formula & theory & remark & point-defect segregation energy from bulk CuAl$_2$ (negative if exothermic) [eV] \\
\hline
diffusion of the pair of substitutional Sn and a vacancy on Al sites along the Σ5 (310)[001] symmetric tilt grain boundary in θ-CuAl2 & RPBE & not checked against measurements & -0.97 \\